First-principles data

| Formula | System | Theory | Remark | Result |
|---|---|---|---|---|
| amorphous HfO2 with 6.7 OH per nm² | reaction [CH3O3S]* + HfCp(NMe2)3 → NMe2* + [CH3O3S]Hf(C5H5)(NMe2)2* (HfCp(NMe2)3 = (cyclopentadienyl)tris(dimethylamido)hafnium) at a full inhibitor layer of methanesulfonic acid (bound by MeSO3H + OH* → CH3SO3* + H2O; 4.2 per nm²), less one molecule per cell,, 1.19 nm² cell | ωB97M-V//r²SCAN+rVV10 | not checked against measurements; one patch of a glass that a learned potential made; the reference layer relaxed to a lower form | energy change of reaction from isolated reactants to adsorbed products -0.73 eV |
| gas-phase reaction BH2N(C(CH3)(NCH(CH3)2))(CH(CH3)2) → BH2N(C(CH3)(NCHCH3))(CH(CH3)2) + CH3 | - | ωB97M(2)//PBE0-D3(BJ) | not checked against measurements | ΔH_rxn at 298 K 332.7 kJ mol⁻¹ |